r2SCAN gives Fe2Ag3B (space group P-3m1) (remark: the magnetic order is undecided) a magnetic moment of 0.74 μB/atom.

HSE06 predicts that Rb$_{2}$CaO$_{2}$ (space group #60) has a calculated band gap of 3.50 eV.